Relaxed structures from a DFT study of the ligand transfer F* + AlCl(CH3)2 → Cl* + AlF(CH3)2, which hands Cl to a top Mg atom (originally bonded to 5 F) on MgF2(110)

They can include metastable forms and reference structures, such as a clean host or a free molecule. Learned potentials proposed many of the starting structures, and made any amorphous part.

A slab (AlC2ClF96H6Mg48), relaxed in r2SCAN+rVV10 with the first 40 atoms held:
154
Lattice="13.0206 0 0 6.5103 12.1487 0 0 0 25" pbc="T T F"
F 0.002 -0.001 6
F 6.512 -0.001 6
F 6.512 3.036 6
F 13.023 3.036 6
F 6.512 6.074 6
F 13.022 6.073 6
F 6.512 9.111 6
F 13.022 9.111 6
Mg 6.51 1.518 7.135
Mg 13.02 1.518 7.135
Mg 6.51 4.555 7.135
Mg 13.02 4.555 7.135
Mg 6.51 7.592 7.135
Mg 13.02 7.592 7.135
Mg 6.51 10.629 7.135
Mg 13.02 10.629 7.135
F 2.028 1.517 7.167
F 4.482 1.518 7.162
F 8.538 1.517 7.167
F 10.992 1.518 7.162
F 4.481 4.555 7.162
F 8.538 4.554 7.167
F 10.992 4.554 7.162
F 15.048 4.555 7.167
F 4.481 7.592 7.162
F 8.538 7.591 7.167
F 10.992 7.591 7.162
F 15.048 7.592 7.167
F 8.538 10.629 7.167
F 10.992 10.629 7.162
F 15.048 10.629 7.167
F 17.503 10.629 7.162
Mg 3.255 -0.001 7.346
Mg 9.765 -0.001 7.346
Mg 3.255 3.036 7.346
Mg 9.765 3.036 7.346
Mg 3.255 6.074 7.346
Mg 9.765 6.073 7.346
Mg 9.765 9.11 7.346
Mg 16.275 9.111 7.346
F 6.509 -0.001 8.549
F 13.019 0.005 8.544
F 6.51 6.073 8.549
F 13.018 6.068 8.544
F 6.512 9.112 8.547
F 13.022 9.11 8.547
F 6.51 3.036 8.55
F 13.021 3.037 8.554
F 3.244 0.016 9.262
F 9.771 -0.001 9.26
F 3.241 3.036 9.276
F 9.771 3.036 9.259
F 9.771 6.073 9.26
F 16.265 6.057 9.263
F 9.762 9.109 9.256
F 16.272 9.112 9.256
Mg 6.506 0.001 10.532
F 5.212 1.519 10.538
F 7.812 1.516 10.528
Mg 9.763 1.517 10.53
F 11.723 1.522 10.539
Mg 6.508 3.037 10.534
Mg 13.017 3.037 10.53
F 5.212 4.554 10.538
F 7.812 4.556 10.528
Mg 9.763 4.556 10.53
F 11.722 4.55 10.539
Mg 6.506 6.072 10.532
Mg 13.016 6.082 10.51
F 5.211 7.593 10.521
F 7.811 7.588 10.531
Mg 9.765 7.592 10.535
F 11.719 7.599 10.516
F 14.315 7.596 10.525
Mg 16.275 7.591 10.522
Mg 6.51 9.105 10.528
Mg 13.02 9.117 10.528
F 7.805 10.626 10.525
Mg 9.764 10.631 10.522
F 11.721 10.629 10.521
F 14.321 10.633 10.531
Mg 16.275 10.629 10.535
F 18.23 10.623 10.516
Mg 6.506 12.139 10.509
F 1.286 1.521 10.569
Mg 3.254 1.53 10.577
Mg 3.254 4.543 10.577
F 14.306 4.552 10.569
F 9.784 0.005 11.814
F 9.773 3.036 11.807
F 9.784 6.068 11.814
F 16.275 6.099 11.801
F 9.765 9.111 11.804
F 16.275 9.11 11.804
F 9.765 12.123 11.801
F 3.254 3.036 11.865
F 6.543 3.036 12.509
F 6.519 6.084 12.51
F 12.969 6.101 12.485
F 6.505 9.106 12.512
F 13.015 9.115 12.512
F 13.029 12.138 12.511
F 19.481 12.12 12.484
F 12.958 3.036 12.568
Mg 3.255 0.003 13.714
Mg 9.718 3.036 13.713
Mg 3.254 6.07 13.714
Mg 9.77 6.076 13.728
Mg 9.757 9.117 13.718
Mg 16.267 9.104 13.717
Mg 16.281 12.146 13.728
F 1.976 1.486 13.782
F 4.49 1.489 13.837
Mg 13.016 1.467 13.828
F 4.49 4.585 13.836
Mg 13.016 4.604 13.831
F 14.996 4.587 13.779
Mg 6.494 1.515 13.925
F 8.54 1.502 13.896
F 11.001 1.554 13.945
Mg 3.254 3.037 13.865
F 11.001 4.518 13.947
Mg 6.495 4.557 13.925
F 8.54 4.57 13.893
F 4.477 7.596 13.908
Mg 6.507 7.584 13.933
F 8.54 7.593 13.896
F 10.99 7.598 13.908
Mg 13.014 7.614 13.921
F 15.037 7.587 13.895
Mg 6.504 10.606 13.92
F 8.526 10.634 13.896
F 10.987 10.625 13.907
Mg 13.018 10.637 13.933
F 15.05 10.629 13.898
F 17.5 10.623 13.906
F 12.99 0.011 15.02
F 6.53 3.037 15.05
F 12.992 6.062 15.021
F 6.521 0.002 15.065
F 6.525 6.071 15.065
F 6.516 9.105 15.067
F 13.026 9.116 15.067
F 13.156 3.034 15.173
Cl 3.04 3.045 16.312
Al 13.864 3.026 16.89
H 0.907 0.464 17.268
H 13.822 5.591 17.256
H 12.37 1.118 17.724
C 13.444 1.326 17.726
C 13.417 4.708 17.748
H 12.335 4.855 17.82
H 0.733 1.366 18.775
H 13.798 4.691 18.774

A slab (AlC2ClF96H6Mg48), relaxed in r2SCAN+rVV10 with the first 40 atoms held:
154
Lattice="13.0206 0 0 6.5103 12.1487 0 0 0 25" pbc="T T F"
F 0.002 -0.001 6
F 6.512 -0.001 6
F 6.512 3.036 6
F 13.023 3.036 6
F 6.512 6.074 6
F 13.022 6.073 6
F 6.512 9.111 6
F 13.022 9.111 6
Mg 6.51 1.518 7.135
Mg 13.02 1.518 7.135
Mg 6.51 4.555 7.135
Mg 13.02 4.555 7.135
Mg 6.51 7.592 7.135
Mg 13.02 7.592 7.135
Mg 6.51 10.629 7.135
Mg 13.02 10.629 7.135
F 2.028 1.517 7.167
F 4.482 1.518 7.162
F 8.538 1.517 7.167
F 10.992 1.518 7.162
F 4.481 4.555 7.162
F 8.538 4.554 7.167
F 10.992 4.554 7.162
F 15.048 4.555 7.167
F 4.481 7.592 7.162
F 8.538 7.591 7.167
F 10.992 7.591 7.162
F 15.048 7.592 7.167
F 8.538 10.629 7.167
F 10.992 10.629 7.162
F 15.048 10.629 7.167
F 17.503 10.629 7.162
Mg 3.255 -0.001 7.346
Mg 9.765 -0.001 7.346
Mg 3.255 3.036 7.346
Mg 9.765 3.036 7.346
Mg 3.255 6.074 7.346
Mg 9.765 6.073 7.346
Mg 9.765 9.11 7.346
Mg 16.275 9.111 7.346
F 6.505 0 8.547
F 6.508 3.042 8.544
F 13.017 3.037 8.549
F 13.016 6.074 8.55
F 6.508 9.105 8.544
F 13.017 9.111 8.549
F 19.526 12.147 8.546
F 6.506 6.073 8.553
F 9.772 0.001 9.256
F 9.763 3.037 9.26
F 3.269 3.053 9.262
F 3.272 6.073 9.276
F 9.762 6.073 9.259
F 9.763 9.11 9.26
F 16.289 9.094 9.263
F 9.772 12.146 9.256
Mg 13.021 0.005 10.528
F 1.3 1.517 10.517
Mg 3.257 1.519 10.521
F 5.216 1.514 10.527
F 7.812 1.511 10.512
Mg 9.767 1.517 10.535
F 11.721 1.521 10.532
Mg 6.515 3.028 10.51
Mg 13.025 3.038 10.531
F 7.809 4.559 10.536
Mg 9.768 4.554 10.53
F 11.72 4.553 10.529
F 14.32 4.556 10.534
Mg 6.514 6.073 10.53
Mg 13.023 6.073 10.533
F 7.809 7.588 10.535
Mg 9.768 7.593 10.53
F 11.72 7.594 10.529
F 14.32 7.591 10.534
Mg 6.514 9.119 10.509
Mg 13.025 9.109 10.532
F 7.812 10.636 10.512
Mg 9.767 10.629 10.535
F 11.721 10.626 10.533
F 14.32 10.63 10.518
Mg 16.277 10.628 10.522
F 18.237 10.633 10.526
Mg 13.022 12.142 10.528
Mg 3.257 4.567 10.578
F 5.225 4.558 10.571
F 5.225 7.588 10.57
Mg 16.277 7.58 10.576
F 3.255 0 11.803
F 3.254 3.011 11.8
F 9.745 3.042 11.814
F 9.757 6.073 11.806
F 9.746 9.105 11.813
F 16.276 9.135 11.801
F 16.275 12.147 11.805
F 3.255 6.075 11.864
F 0.009 0.004 12.511
F 6.567 3.007 12.485
F 13.014 3.026 12.509
F 12.991 6.074 12.508
F 6.562 9.139 12.483
F 13.016 9.12 12.509
F 13.03 12.143 12.512
F 6.577 6.075 12.567
Mg 3.265 0.005 13.717
Mg 3.258 3.041 13.714
Mg 9.762 3.034 13.728
Mg 9.813 6.074 13.713
Mg 9.762 9.113 13.728
Mg 16.278 9.107 13.715
Mg 16.286 12.142 13.719
F 4.537 4.523 13.768
Mg 6.516 4.506 13.83
F 15.042 4.525 13.832
F 4.535 7.623 13.786
Mg 6.516 7.643 13.828
F 15.043 7.62 13.842
F 2.035 1.514 13.908
F 4.496 1.523 13.891
Mg 6.518 1.496 13.921
F 8.543 1.513 13.912
F 10.994 1.517 13.893
Mg 13.026 1.526 13.933
F 10.993 4.54 13.891
F 8.531 4.591 13.948
Mg 13.037 4.552 13.923
Mg 3.257 6.072 13.865
F 8.532 7.556 13.945
F 10.993 7.608 13.891
Mg 13.039 7.594 13.926
F 8.543 10.636 13.907
F 10.994 10.63 13.893
Mg 13.025 10.622 13.931
F 15.055 10.633 13.907
F 17.517 10.624 13.893
Mg 6.519 10.652 13.92
F 6.535 3.049 15.021
F 13 6.073 15.049
F 6.545 9.1 15.018
F 13.015 0.005 15.066
F 13.009 3.04 15.064
F 13.007 9.109 15.064
F 13.015 12.142 15.066
F 6.377 6.077 15.172
Cl 3.475 6.026 16.312
Al 5.671 6.089 16.89
H 5.765 3.528 17.275
H 5.538 8.65 17.258
C 6.055 7.804 17.712
H 7.122 8.045 17.692
H 7.243 4.298 17.821
C 6.157 4.424 17.758
H 5.786 4.44 18.788
H 5.762 7.76 18.766

A slab (AlC2ClF96H6Mg48), relaxed in r2SCAN+rVV10 with the first 40 atoms held:
154
Lattice="13.0206 0 0 6.5103 12.1487 0 0 0 25" pbc="T T F"
F 0.002 -0.001 6
F 6.512 -0.001 6
F 6.512 3.036 6
F 13.023 3.036 6
F 6.512 6.074 6
F 13.022 6.073 6
F 6.512 9.111 6
F 13.022 9.111 6
Mg 6.51 1.518 7.135
Mg 13.02 1.518 7.135
Mg 6.51 4.555 7.135
Mg 13.02 4.555 7.135
Mg 6.51 7.592 7.135
Mg 13.02 7.592 7.135
Mg 6.51 10.629 7.135
Mg 13.02 10.629 7.135
F 2.028 1.517 7.167
F 4.482 1.518 7.162
F 8.538 1.517 7.167
F 10.992 1.518 7.162
F 4.481 4.555 7.162
F 8.538 4.554 7.167
F 10.992 4.554 7.162
F 15.048 4.555 7.167
F 4.481 7.592 7.162
F 8.538 7.591 7.167
F 10.992 7.591 7.162
F 15.048 7.592 7.167
F 8.538 10.629 7.167
F 10.992 10.629 7.162
F 15.048 10.629 7.167
F 17.503 10.629 7.162
Mg 3.255 -0.001 7.346
Mg 9.765 -0.001 7.346
Mg 3.255 3.036 7.346
Mg 9.765 3.036 7.346
Mg 3.255 6.074 7.346
Mg 9.765 6.073 7.346
Mg 9.765 9.11 7.346
Mg 16.275 9.111 7.346
F 6.505 0.009 8.532
F 6.505 3.026 8.535
F 13.014 3.035 8.55
F 6.501 6.071 8.55
F 13.012 6.076 8.549
F 6.502 9.109 8.55
F 13.012 9.114 8.546
F 19.523 12.147 8.55
F 3.286 0.016 9.278
F 9.765 0.002 9.258
F 3.286 3.02 9.278
F 9.765 3.032 9.259
F 3.271 6.065 9.259
F 9.782 6.075 9.258
F 9.779 9.119 9.26
F 16.294 9.109 9.257
Mg 0.009 -0.001 10.536
F 1.301 1.514 10.534
F 7.808 1.516 10.541
Mg 9.775 1.518 10.529
F 11.722 1.516 10.536
Mg 13.032 3.035 10.534
Mg 6.519 3.059 10.48
F 5.224 4.561 10.548
F 7.82 4.562 10.482
Mg 9.774 4.558 10.527
F 11.723 4.556 10.537
F 14.319 4.558 10.518
Mg 6.519 6.083 10.536
Mg 13.028 6.072 10.534
F 7.814 7.593 10.507
Mg 9.768 7.591 10.527
F 11.725 7.59 10.547
F 14.323 7.593 10.504
Mg 16.279 7.594 10.526
Mg 6.52 9.112 10.536
Mg 13.028 9.099 10.528
F 7.811 10.629 10.52
F 11.734 10.622 10.542
F 14.33 10.619 10.48
Mg 16.285 10.626 10.525
F 18.235 10.627 10.539
Mg 13.03 12.124 10.472
Mg 3.26 1.516 10.617
F 5.246 1.517 10.608
Mg 3.257 4.548 10.564
F 5.218 7.596 10.554
Mg 9.768 10.639 10.558
F 9.753 3.038 11.808
F 3.231 3.059 11.846
F 9.735 6.064 11.817
F 16.255 6.106 11.795
F 9.751 9.09 11.798
F 16.25 9.123 11.815
F 16.264 12.143 11.806
F 9.758 12.117 11.856
F 13.003 3.043 12.507
F 6.646 3.118 12.473
F 6.599 6.074 12.524
F 13.03 6.095 12.515
F 6.542 9.098 12.52
F 13.092 9.106 12.518
F 13.146 12.054 12.46
F 19.515 12.134 12.513
Mg 6.59 1.509 13.538
F 4.582 1.522 13.608
Mg 9.828 3.035 13.716
F 4.544 4.598 13.691
Mg 3.267 6.076 13.71
Mg 9.753 6.067 13.733
Mg 9.775 9.109 13.705
Mg 16.281 9.111 13.73
Mg 16.34 12.142 13.713
F 2.043 1.51 13.823
Mg 3.257 3.059 13.838
F 15.043 4.605 13.848
F 11.058 10.597 13.767
Mg 3.306 0.008 13.853
F 8.555 1.513 13.868
F 11.016 1.512 13.905
Mg 13.072 1.518 13.923
Mg 6.493 4.543 13.926
F 10.997 4.575 13.876
Mg 13.043 4.567 13.929
F 4.498 7.594 13.883
Mg 6.521 7.579 13.948
F 8.547 7.583 13.945
F 10.999 7.591 13.885
Mg 13.027 7.596 13.945
F 15.058 7.608 13.942
Mg 6.548 10.62 13.932
F 8.566 10.608 13.91
Mg 13.03 10.617 13.899
F 17.52 10.611 13.887
F 8.53 4.49 14.009
F 15.053 10.677 13.99
F 6.37 0.21 15.005
F 6.304 2.744 15.026
F 12.998 3.041 15.047
F 6.501 6.03 15.079
F 12.996 6.082 15.073
F 6.503 9.101 15.072
F 13.007 9.148 15.076
F 6.524 12.144 15.058
H 2.744 0.144 15.915
C 3.792 0.03 16.244
Al 5.274 1.415 16.156
Cl 3.691 3.139 16.227
H 10.594 11.126 16.167
H 3.629 0.181 17.32
H 7.321 1.98 17.599
C 6.368 1.469 17.76
H 6.599 0.462 18.118
H 5.866 1.992 18.578

A slab (AlC2ClF96H6Mg48), relaxed in r2SCAN+rVV10 with the first 40 atoms held:
154
Lattice="13.0206 0 0 6.5103 12.1487 0 0 0 25" pbc="T T F"
F 0.002 -0.001 6
F 6.512 -0.001 6
F 6.512 3.036 6
F 13.023 3.036 6
F 6.512 6.074 6
F 13.022 6.073 6
F 6.512 9.111 6
F 13.022 9.111 6
Mg 6.51 1.518 7.135
Mg 13.02 1.518 7.135
Mg 6.51 4.555 7.135
Mg 13.02 4.555 7.135
Mg 6.51 7.592 7.135
Mg 13.02 7.592 7.135
Mg 6.51 10.629 7.135
Mg 13.02 10.629 7.135
F 2.028 1.517 7.167
F 4.482 1.518 7.162
F 8.538 1.517 7.167
F 10.992 1.518 7.162
F 4.481 4.555 7.162
F 8.538 4.554 7.167
F 10.992 4.554 7.162
F 15.048 4.555 7.167
F 4.481 7.592 7.162
F 8.538 7.591 7.167
F 10.992 7.591 7.162
F 15.048 7.592 7.167
F 8.538 10.629 7.167
F 10.992 10.629 7.162
F 15.048 10.629 7.167
F 17.503 10.629 7.162
Mg 3.255 -0.001 7.346
Mg 9.765 -0.001 7.346
Mg 3.255 3.036 7.346
Mg 9.765 3.036 7.346
Mg 3.255 6.074 7.346
Mg 9.765 6.073 7.346
Mg 9.765 9.11 7.346
Mg 16.275 9.111 7.346
F 6.502 0.002 8.549
F 13.013 0.001 8.545
F 13.017 3.042 8.543
F 6.505 9.11 8.545
F 13.017 9.106 8.541
F 6.505 3.036 8.565
F 6.504 6.069 8.551
F 13.015 6.073 8.551
F 3.275 0.007 9.255
F 9.768 0 9.256
F 3.265 3.038 9.262
F 9.774 3.052 9.263
F 3.265 6.069 9.258
F 9.779 6.069 9.274
F 9.783 9.094 9.258
F 16.278 9.111 9.258
Mg 6.512 0.001 10.527
F 1.304 1.512 10.504
Mg 3.258 1.52 10.541
F 7.807 1.519 10.541
Mg 9.767 1.519 10.525
F 11.727 1.517 10.528
Mg 13.028 3.028 10.511
Mg 3.26 4.553 10.535
F 14.322 4.558 10.526
Mg 6.516 6.077 10.53
Mg 13.027 6.071 10.528
F 5.213 7.596 10.532
F 7.811 7.593 10.522
F 14.322 7.584 10.522
Mg 16.281 7.593 10.526
Mg 6.519 9.113 10.524
Mg 13.029 9.115 10.506
F 7.811 10.636 10.503
Mg 9.767 10.63 10.514
F 11.728 10.628 10.53
F 14.324 10.634 10.505
Mg 16.279 10.63 10.533
F 18.233 10.628 10.532
Mg 6.512 12.146 10.526
F 5.216 1.527 10.569
Mg 6.518 3.038 10.567
F 5.216 4.549 10.565
F 7.807 4.551 10.555
Mg 9.769 4.564 10.578
F 11.737 4.557 10.571
Mg 9.769 7.58 10.571
F 11.737 7.586 10.569
F 3.225 3.043 11.819
F 9.758 3.01 11.802
F 16.26 6.078 11.802
F 9.749 9.138 11.787
F 16.252 9.105 11.808
F 9.757 12.143 11.798
F 16.283 12.146 11.802
F 9.761 6.075 11.856
F 0.017 0.005 12.511
F 13.089 3.006 12.486
F 6.503 6.095 12.502
F 6.522 9.137 12.501
F 13.098 9.121 12.479
F 13.04 12.13 12.506
F 6.524 3.029 12.603
F 13.103 6.062 12.562
Mg 9.788 0.001 13.716
Mg 3.267 3.036 13.738
Mg 9.757 3.037 13.717
Mg 3.31 6.079 13.708
F 11.056 7.647 13.722
Mg 9.768 9.111 13.698
Mg 16.272 9.112 13.723
Mg 9.785 12.138 13.712
F 4.501 1.505 13.844
F 8.536 4.542 13.845
F 11.049 4.499 13.755
Mg 13.031 4.501 13.835
F 4.501 4.553 13.84
Mg 9.779 6.082 13.849
Mg 13.028 7.62 13.831
F 2.051 1.511 13.923
Mg 6.52 1.459 13.936
F 8.542 1.496 13.882
F 11.007 1.528 13.902
Mg 13.039 1.504 13.927
Mg 6.536 4.618 13.927
F 4.489 7.618 13.864
Mg 6.535 7.635 13.908
F 8.541 7.629 13.852
Mg 6.521 10.639 13.929
F 8.55 10.638 13.909
F 11.013 10.615 13.869
Mg 13.037 10.608 13.905
F 15.062 10.631 13.903
F 17.511 10.628 13.883
F 15.056 4.597 13.964
F 15.046 7.548 13.955
F 13.086 3.05 15.029
F 6.474 6.137 15.042
F 13.065 9.072 15.024
F 13.014 0.002 15.068
F 6.5 9.131 15.062
F 13.01 12.087 15.059
F 12.789 6.058 15.16
Cl 6.482 3.038 15.722
F 10.174 6.123 15.733
Al 11.667 6.035 16.662
H 11.359 3.476 16.88
H 11.721 8.591 17.036
C 11.776 4.282 17.49
C 11.946 7.698 17.621
H 12.798 3.978 17.729
H 12.977 7.813 17.966
H 11.219 4.294 18.432
H 11.315 7.72 18.515

A slab (AlC2ClF96H6Mg48), relaxed in r2SCAN+rVV10 with the first 40 atoms held:
154
Lattice="13.0206 0 0 6.5103 12.1487 0 0 0 25" pbc="T T F"
F 0.002 -0.001 6
F 6.512 -0.001 6
F 6.512 3.036 6
F 13.023 3.036 6
F 6.512 6.074 6
F 13.022 6.073 6
F 6.512 9.111 6
F 13.022 9.111 6
Mg 6.51 1.518 7.135
Mg 13.02 1.518 7.135
Mg 6.51 4.555 7.135
Mg 13.02 4.555 7.135
Mg 6.51 7.592 7.135
Mg 13.02 7.592 7.135
Mg 6.51 10.629 7.135
Mg 13.02 10.629 7.135
F 2.028 1.517 7.167
F 4.482 1.518 7.162
F 8.538 1.517 7.167
F 10.992 1.518 7.162
F 4.481 4.555 7.162
F 8.538 4.554 7.167
F 10.992 4.554 7.162
F 15.048 4.555 7.167
F 4.481 7.592 7.162
F 8.538 7.591 7.167
F 10.992 7.591 7.162
F 15.048 7.592 7.167
F 8.538 10.629 7.167
F 10.992 10.629 7.162
F 15.048 10.629 7.167
F 17.503 10.629 7.162
Mg 3.255 -0.001 7.346
Mg 9.765 -0.001 7.346
Mg 3.255 3.036 7.346
Mg 9.765 3.036 7.346
Mg 3.255 6.074 7.346
Mg 9.765 6.073 7.346
Mg 9.765 9.11 7.346
Mg 16.275 9.111 7.346
F 0.004 0 8.547
F 13.024 3.037 8.546
F 6.514 6.067 8.549
F 13.025 6.074 8.543
F 6.513 9.109 8.546
F 13.02 9.117 8.538
F 6.51 0.001 8.555
F 6.508 3.03 8.564
F 3.264 0.003 9.258
F 9.737 -0.001 9.272
F 3.264 3.037 9.262
F 9.74 3.022 9.259
F 3.257 6.069 9.259
F 9.745 6.075 9.254
F 9.766 9.113 9.257
F 16.259 9.123 9.263
Mg 13.014 0.001 10.531
F 1.298 1.521 10.53
Mg 3.249 1.521 10.534
F 11.721 1.519 10.518
Mg 13.013 3.036 10.529
F 14.32 4.55 10.531
Mg 3.253 4.555 10.541
F 5.21 4.556 10.542
Mg 9.762 4.555 10.518
F 11.72 4.557 10.501
Mg 6.507 6.081 10.527
Mg 13.019 6.065 10.523
F 5.211 7.591 10.511
F 7.807 7.599 10.536
Mg 9.762 7.594 10.531
F 11.716 7.58 10.495
F 14.315 7.585 10.522
Mg 16.275 7.594 10.53
Mg 6.501 9.116 10.529
Mg 13.014 9.096 10.496
F 7.808 10.63 10.529
Mg 9.76 10.63 10.527
F 11.72 10.63 10.529
F 18.231 10.632 10.519
Mg 13.014 12.145 10.529
F 5.212 1.515 10.559
F 7.79 1.517 10.599
Mg 9.763 1.509 10.571
Mg 6.5 3.041 10.554
F 7.797 4.551 10.563
F 14.303 10.629 10.572
Mg 16.274 10.634 10.576
F 3.274 3.031 11.82
F 9.791 3.068 11.788
F 9.768 6.076 11.793
F 16.272 6.073 11.807
F 9.785 9.118 11.807
F 16.298 9.084 11.81
F 9.762 12.147 11.802
F 16.309 12.146 11.841
F 0.012 0.005 12.508
F 13.016 3.048 12.508
F 6.483 6.099 12.508
F 12.998 6.054 12.506
F 12.951 9.048 12.462
F 6.491 9.12 12.508
F 6.421 3.056 12.592
F 12.927 12.123 12.562
F 8.465 1.56 13.642
Mg 3.271 3.037 13.738
Mg 9.744 3.038 13.701
Mg 9.735 6.071 13.705
Mg 16.246 6.086 13.722
Mg 9.767 9.11 13.722
Mg 16.264 9.122 13.739
F 14.986 10.598 13.683
Mg 9.701 12.145 13.707
Mg 9.76 0.018 13.823
F 10.991 1.564 13.842
F 8.5 4.561 13.833
Mg 13.003 10.532 13.783
F 2.028 1.541 13.887
F 4.496 1.456 13.94
Mg 6.516 1.479 13.866
Mg 12.997 1.53 13.923
Mg 13.006 4.542 13.933
F 15.046 4.55 13.896
F 4.477 4.575 13.905
Mg 6.492 4.629 13.918
F 10.965 4.563 13.92
Mg 12.99 7.55 13.91
F 4.459 7.591 13.919
Mg 6.49 7.634 13.925
F 8.523 7.604 13.873
F 10.97 7.572 13.89
F 15.008 7.6 13.865
Mg 6.48 10.643 13.93
F 8.526 10.611 13.884
F 17.492 10.617 13.89
F 10.988 10.671 13.922
F 12.887 9.102 15
F 0.033 0.014 15.052
F 13.028 3.036 15.069
F 6.525 6.127 15.061
F 13.023 6.061 15.067
F 6.515 9.133 15.069
F 13.309 11.966 15.175
F 9.355 0.215 15.703
Cl 6.533 2.981 15.692
H 15.214 9.22 15.918
Al 14.509 11.679 16.585
C 15.05 9.81 16.828
H 14.329 9.22 17.398
H 15.989 9.809 17.393
C 7.385 0.579 18.095
H 6.294 0.661 18.128
H 7.77 1.6 18.084
H 7.697 0.12 19.037
